First-principles data

According to r2SCAN+rVV10, a Co<sub>2</sub>MnSi(110)/Sc<sub>2</sub>Te<sub>3</sub>(001) stack has a closest atomic contact across the interface of 2.56 Å and an interfacial dipole of 0.18 eV. According to r2SCAN+rVV10, CrGeTe<sub>3</sub> in bilayer form (remark: this method failed a lab check: work of separation) has a work of separation of 0.282 J m⁻².